First-principles data

crystal; symmetry; case; theory; remark; result
CHC* on Si-terminated IrSi(011) (axis setting b < a < c); -; supercell area of 1.57 nm²; optB88-vdW//rev-vdW-DF2; not checked against measurements; "mean reaction energy per adsorbate for forming the adlayer from CH4(g) and H2(g), at 0.6 nm⁻² 3.30 eV; mean reaction energy per adsorbate for forming the adlayer from CH4(g) and H2(g), at 2.5 nm⁻² 3.26 eV; mean reaction energy per adsorbate for forming the adlayer from CH4(g) and H2(g), at 10.2 nm⁻² 3.72 eV"
clean mixed-dimer InP(001)-(2×4) surface; -; "reaction AsH3(g) → AsH2* + H* (dissociative adsorption; AsH2 goes to the In atom and H to the P atom) at the two atoms of one dimer (bare In and bare P), 2.77 nm² supercell"; r²SCAN+rVV10; -; "TS distance between the As and In atoms that become bonded 2.74 Å; TS distance between the H and P atoms that become bonded 1.81 Å; TS bond length of the As–H bond that is cleaved 1.75 Å; lower bound on the magnitude of the imaginary frequency at the transition state 867 cm-1"
gaseous Si(OMe)3; -; name: trimethoxosilicon; ωB97X-D3(BJ); -; zero point energy (ZPE) 3.492 eV
rutile-structured TiO2 with Ti-site Si substitution (1 in 8 f.u.); -; single-domain (101) thin film with in-plane lattice fixed to that of IrO2, P-1 structure, axes as in undistorted rutile, 0 K, constant-strain conditions; r²SCAN+rVV10 with PBEsol's Born charges and ε∞; "this method missed its lab check; undoped rutile TiO2 comes out much too soft"; "mean static relative permittivity 101; out-of-plane static dielectric constant 114; static dielectric tensor component ε_aa 95.6; static permittivity ε_b 82.2; c-axis static dielectric constant 125"
Σ57 [1-10] symmetric tilt grain boundary on the (227) plane of body-centred cubic Mo; -; -; DFT-r2SCAN; -; r_void,max (void center to nearest nucleus) 2.24 Å
Si-O scission by OH⁻(aq) in Si(OH)3-OHf(OH)3 (Hf silicate cluster); -; plus 3 explicit H2O, etchant conc. 1 M, proceeding associatively; LC-ωPBE-D3(BJ)/SMD//B3LYP-D4; "this method missed its lab check; includes the metal's uptake of water; the metal may hold too few waters; forms with a further bridge, which can be much lower, were left out"; "ΔG of the reactant complex vs. separated reactants (25 °C) -77.9 kJ mol⁻¹; free energy of the Si–O bond-forming transition state TS1 relative to the isolated reactants at 25 °C 3.0 kJ mol⁻¹; relative free energy ΔG of the adduct IM1 at 25 °C (separated reactants taken as zero) -10.1 kJ mol⁻¹; Gibbs free energy of the second intermediate (adduct) relative to the separated reactants at 25 °C -30.3 kJ mol⁻¹; Gibbs energy ΔG of the Si–O bond-breaking transition state TS3 at 25 °C referenced to infinitely separated reactants -15.3 kJ mol⁻¹; ΔG of the product complex vs. separated reactants (25 °C) -60.9 kJ mol⁻¹"
hexagonal ZrB2; P6/mmm, hexagonal; structure type AlB2, shear plane (11-22), shear direction [11-2-3], other σ_ij = 0; DFT-r2SCAN; past the first instability in r2SCAN; "shear stress based on instantaneous area at a shear strain γ of 21% 34.7 GPa; shear stress based on instantaneous area at a shear strain γ of 24.5% 39.1 GPa; shear stress based on instantaneous area at a shear strain γ of 28% 42.9 GPa; shear stress based on instantaneous area at a shear strain γ of 31.5% 45.5 GPa; shear stress based on instantaneous area at a shear strain γ of 35% 46.5 GPa; shear stress based on instantaneous area at a shear strain γ of 38.5% 45.3 GPa"
interstitially incorporated Ru in amorphous Nb2O5; -; charge state 0, ground-state site in each structural model, averaged over models; DFT-r2SCAN; "not checked against measurements; a learned potential made the glass; the glass settled further in some cells"; "dissolution energy relative to bulk Ru 1.81 eV; E_sol vs. isolated Ru atom -4.46 eV"
interstitial H at the interfaces of SiO2 with both polar surfaces of 4H-SiC; -; 1.0 Å into the 4H-SiC from interface 1, the Si face, (0001), of 4H-SiC against SiO2, bonded to 1 C + 1 Si at charge +1, bonded to 3 Si at charge -1; TASK; "one site in one model; shallow levels aren't counted; its depth differs with its charge"; "stable charge state at the VBM of 4H-SiC 1 e; stable charge q for a Fermi energy at the 4H-SiC conduction-band edge -1 e"
pair of neutral As and Os atoms in vacuum; -; lowest state found, φ defined by V(r) = (Z_1Z_2e²/4πε_0r)φ(r); scalar-relativistic r²SCAN; not checked against measurements; "Coulomb screening function at an internuclear distance of 0.35 Å 0.0834; Coulomb screening function at an internuclear distance of 0.4 Å 0.0651; Coulomb screening function at an internuclear distance of 0.45 Å 0.0516; Coulomb screening function at an internuclear distance of 0.5 Å 0.0411; Coulomb screening function at an internuclear distance of 0.6 Å 0.0258; Coulomb screening function at an internuclear distance of 0.7 Å 0.0166"
Fe(CN)5(H2O)³⁻ ion in water solution; -; "octahedral, singlet, ligand bound by 5 C; ligand, in any protonation state: cyanide"; ωB97M-V/SMD//B3LYP-D4 with 12 explicit outer waters; a species may have a lower form; Σq_IAO(outer H2O) -0.53 e
the asymmetric 81° grain boundary (5 -2 2)/(-9 5 -6) in L10 TiAl; -; -; DFT-r2SCAN; "not checked against measurements; sensitive to the k-points"; GBE 1.07 J m-2
gaseous SnHEt3; -; name: triethylhydridotin; ωB97X-D3(BJ); -; "Hirshfeld atomic charge of Sn 0.44 e; Hirshfeld charge q of the H atom bonded only to the central Sn -0.11 e; Hirshfeld charge on each ethyl group -0.11 e"
nitrogen vacancy in an O-excess (4.0 nm⁻²) stack of amorphous SiO2 between TaN(001) electrodes; -; interface 1, first electrode layer from the oxide, 5 tantalum neighbours, N = 8.0×10¹³ cm⁻²; DFT-PBEsol; "one site in one model; not checked against measurements"; formation energy with the electron reservoir at the electrode Fermi level and N2 molecules as the atomic reservoir 2.51 eV
freestanding ZrO2 membrane with (101) faces and 8 cation layers, derived from the polar oIII polymorph (Pca2_1); -; polarized along c, with F⁻ adsorbates on the positive surface and fluorine substituted for oxygen on the negative, each at a coverage of 1 per 37 Å²; r²SCAN+rVV10; not checked against measurements; "average net cation charge from Bader analysis in cation layer 7, counted from the face with positive bound charge 2.68 e; average net cation charge from Bader analysis in cation layer 8, counted from the face with positive bound charge 2.64 e"
W on Ir's site in amorphous Ir45Ta55; -; mean over sites; PBEsol on r²SCAN geometries; "not checked against measurements; a learned potential made the glass; only 2 sites gave a value"; substitutional defect formation energy (bulk W and bulk Ir reservoirs) 1.25 eV
the reaction CH3C* → CH3* + C* on Si-terminated tetragonal MoSi2(112); -; -; harmonic transition-state theory on rev-vdW-DF2; this method missed its lab check on barriers; "log10(k_f/s⁻¹) at 200 °C -11.2; log10(k_f/s⁻¹) at 300 °C -6.9; log10(k_f/s⁻¹) at 400 °C -3.8"
rs-GaN with 16.7 cation% Er; -; unstressed, disorder represented by a single Ga40Er8N48 quasirandom cell; DFT (LDA); "the same calculation in HSE06 missed its lab check; 4f levels left out"; calculated bandgap (counting any defect levels) 1.65 eV
gaseous AlHBr2; -; name: dibromohydridoaluminium; ωB97M-V without VV10//ωB97X-D3(BJ); -; molecular dipole moment 0.93 D
Ni2TaAl; Fm-3m; -; DFT-HSE06; "not checked against measurements; the lattice has imaginary phonons at 295 K in one or more functionals"; ρ₀λ product (constant mean free path approximation) 13.2 ×10⁻¹⁶ Ω m²
amorphous Al2O3 on an amorphous InGaZn4O7 substrate; -; "Zn atom (bonded to 4 O at 1.90 to 2.16 Å and 1 Zn at 2.69 Å; 4.4 Å from the defect's centre; 4.4 Å into the amorphous InGaZn4O7 from the interface) at C on O's site with added H (charge +4; spin moment 1 μB; 1.6 Å into the amorphous InGaZn4O7 from the interface) in a stack"; DFT-HSE06; "one small model of the interface; includes a wider rearrangement of the stack; a lower structure may be missing"; IAO partial charge on Zn in the ground state 1.49 e
InGaZnO4; P2/m; Ga on Zn's site next to a vacancy of In, with its cations ordered, in its lowest form at each charge; DD-r²SCAN; not checked against measurements; "(2−/−) level relative to the valence band maximum 1.93 eV; pressure coefficient of ε(-1/-2) − E_V -5 meV/GPa; d(E_C − E_T)/dp, -1/-2 level 28 meV/GPa"
gas-phase dissociative ionization e⁻ + MoCl2(OEt) → MoCl(OEt)⁺ + Cl + 2 e⁻; -; -; ωB97M-V//ωB97X-D3(BJ); not checked against measurements; thermochemical threshold at 0 K 11.58 eV
MgSiO3 with an amorphous structure; -; reaction Mg-O + HF → Mg-F + H-O of one molecule with one Mg-O bond, at one 3.05 Å bond picked as typical, with the attacked Mg bonded to 5 O, and the leaving O to 2 Si at angles of 77° and 149° to the bond; PBE0-D3(BJ) on r²SCAN+rVV10 geometries; "not checked against measurements; a learned potential made the glass; other bonds change too; the search is unsure in glasses with a metal; counted from a lower form of the glass"; pre-reactive complex energy relative to the separated reactants (free molecule and empty glass) -0.53 eV
transfer of one hydrogen atom from N2H4* to the surface, leaving NH2NH*, on Ru(0001) initially covered with 1.9 EtCp groups/nm²; -; supercell area of 1.59 nm²; r²SCAN+rVV10//rev-vdW-DF2; "the same calculation in rev-vdW-DF2 missed its lab check on clean surfaces' barriers; any barrier to entering the layer is left out"; E_TS − E(gas-phase reactant) -0.43 eV
one Mo atom on defect-free freestanding single-layer 1T-HfS2; -; -; RPBE on r²SCAN+rVV10 geometries; "the same calculation in r2SCAN+rVV10 missed its lab check; may not be converged"; "E_bind at the most favourable binding site, free-atom reference, positive when bound 3.10 eV; transition-state energy for penetration relative to the free atom -0.50 eV"
gaseous SiCl2(NiPr2)⁻; -; singlet, anion of: dichloro(diisopropylamido)silicon; ωB97X-D3(BJ); -; "Hirshfeld atomic charge of Si 0.01 e; Hirshfeld charge on each Cl atom -0.32 e; Hirshfeld charge on the diisopropylamido ligand -0.37 e"
sinoite (Si2N2O); -; (O_N–Va_Si) defect complex, charge-state-specific ground-state geometry; DFT-HSE06; not checked against measurements; "relaxation volume for q = -1, E_F at the VBM -9.6 Å3; Ω_rel for q = -1 with E_F at the conduction-band minimum -18.9 Å3; linear strain dependence of the formation energy under in-plane biaxial tension on (001), defect charge -1, Fermi level pinned at the valence band edge 6 meV/%; ∂E_form/∂ε for [100] uniaxial loading with free lateral relaxation, tensile strain positive, charge -1, Fermi energy at the VBM -39 meV/%"
the aqueous conversion of [Mg(HPO4)(H2O)5] (octahedral, singlet, ligand bound by 1 phosphoryl O, protonated at phosphoryl O) to [Mg(HPO4)(H2O)4] (octahedral, singlet, ligand bound by 2 phosphoryl O, protonated at phosphoryl O); -; "balanced by liquid water; ligand, in any protonation state: phosphate"; PBE0-D3(BJ)/SMD//B3LYP-D4 with no outer waters; not checked against measurements; standard-state Gibbs free energy change (25 °C) 11.7 kJ mol⁻¹
AlMe3 adsorbed on AlN(0001), with OH on three in four of the top Al atoms and H2O on the rest; -; non-dissociative adsorption, θ = 1.00 nm⁻²; ωB97M-V//r²SCAN+rVV10; "not checked against measurements; the slab has an unscreened polarization field; counts from the monomer, though the vapour can be largely dimers; the surface is metastable, as it has a lower form"; energy of adsorption, negative when adsorption is favorable -1.30 eV
h-BN-like AlN with 33.3% In substitution on the cation sublattice, layers constrained to be planar; -; epitaxial constraint: wurtzite-phase (0001), biaxial strain -2%, single quasirandom configuration, Al32In16N48; DFT (LDA); the same calculation in HSE06 missed its lab check; calculated bandgap (counting any defect levels) 1.80 eV
amorphous In-Ga-Zn oxide (In:Ga:Zn = 2:1:2); -; In atom (bonded to 5 O at 2.05 to 2.26 Å), defect-free, quenched sample 1; HSE06 on r²SCAN geometries; "such values missed their lab check, which had only other elements; a learned potential made the glass"; ¹¹⁵In quadrupole coupling C_Q (eQV_zz/h) -272 MHz